r2SCAN+rVV10 gives P42/nmc-phase ZrO$_{2}$ with 6.25% Y cation substitution, charge-compensated by vacancies on 1.56% of O sites, plus uncompensated vacancies on another 3.12% of O sites (relaxed lattice parameters and positions (zero stress), one Zr$_{30}$Y$_{2}$O$_{61}$ SQS, no configurational averaging) (remark: this method missed its lab check) an energy relative to the polar orthorhombic Pca2_1 phase of -14.7 meV per formula unit.

DFT (PBEsol) gives the nonpolar orthorhombic Pbcn polymorph of HfO$_{2}$ at an Si cation fraction of 3.12% (relaxed lattice parameters and positions (zero stress), one Hf$_{31}$SiO$_{64}$ SQS, no configurational averaging) (remark: not checked against measurements) an energy relative to the polar orthorhombic Pca2_1 phase of 42.7 meV per formula unit.